First-principles data

[r²SCAN] monoclinic V2Ru3Ir3 (Pm), neutral iridium monovacancy (v_Ir) (site 2 of 3), 32-atom cell, from the pure elements: formation energy E_f = 3.18 eV
[r²SCAN] triclinic In3Ga3P4Sb2 (P1), neutral antimony self-interstitial (Sb_i), 36-atom cell, from the pure elements: formation energy E_f = 2.03 eV
[GGA-PBEsol] monoclinic Ge4Si11C (Pm), neutral silicon monovacancy (V_Si) (site 6 of 11), 32-atom cell, from the pure elements: formation energy E_f = 1.51 eV
[r²SCAN+SOC] tetragonal HfPd2Cu (P4/mmm), neutral copper monovacancy (V_Cu), 32-atom cell, from the pure elements (remark: doubtful: it includes the strain energy of another functional's geometry): formation energy E_f = 0.77 eV
[AM05] hexagonal MgRh6SiAs3 (P-6m2), neutral silicon antisite on the arsenic site (Si_As), 33-atom cell, from the pure elements (remark: doubtful: it includes the strain energy of another functional's geometry): formation energy E_f = -0.83 eV
[r²SCAN+SOC] tetragonal Nb6VPt (I4/mmm), neutral vanadium monovacancy (v_V), 32-atom cell, from the pure elements (remark: doubtful: it includes the strain energy of another functional's geometry): formation energy E_f = 1.79 eV
[r²SCAN] rhombohedral Hg2Zn3S3Se2 (R3m), neutral selenium antisite on the sulfur site (Se_S) (site 1 of 3), 40-atom cell, from the pure elements: formation energy E_f = 0.11 eV
[GGA-PBEsol] tetragonal MgRuCo2C (P4/mmm), neutral magnesium monovacancy (V_Mg), 30-atom cell, from the pure elements: formation energy E_f = 3.24 eV
[HSE06] tetragonal La2ScPt4Ga3 (P-4m2), neutral gallium antisite on the platinum site (Ga_Pt) (site 2 of 3), 30-atom cell, from the pure elements (remark: doubtful: it includes the strain energy of another functional's geometry): formation energy E_f = 1.11 eV
[LAK] orthorhombic SrSnS2 (Pmn21), neutral sulfur monovacancy (V_S) (next to 5 Sn and 1 Sr), 32-atom cell, from the pure elements (remark: doubtful: it includes the strain energy of another functional's geometry): formation energy E_f = 2.65 eV
[SevenNet-l3i5 (machine-learned potential)] rhombohedral strontium nitride hydride (Sr2NH) (R-3m), neutral strontium monovacancy (V_Sr), 28-atom cell, from the pure elements: formation energy E_f = 3.40 eV
[LDA] tetragonal RbKCd2As2 (P4mm), neutral potassium monovacancy (V_K), 24-atom cell, from the pure elements (remark: doubtful: it includes the strain energy of another functional's geometry): formation energy E_f = 1.78 eV
[HSE06] orthorhombic SrLa5In6 (Immm), neutral lanthanum antisite on the indium site (La_In) (next to 6 In, 6 La and 2 Sr), 24-atom cell, from the pure elements (remark: doubtful: it includes the strain energy of another functional's geometry): formation energy E_f = 1.50 eV
[r²SCAN] orthorhombic Sc4BiSe3 (Pmmm), neutral bismuth antisite on the scandium site (Bi_Sc) (site 3 of 3), 32-atom cell, from the pure elements: formation energy E_f = 4.35 eV
[r²SCAN] Ti2Ir2Au (P4/mbm), neutral Ir interstitial, 30-atom cell, from the pure elements (remark: doubtful): formation energy E_f = 2.72 eV
[r²SCAN+D4] Ag2CdP2S6, neutral P-on-Ag antisite in a sheet, 33-atom cell, from the pure elements: formation energy E_f = 2.47 eV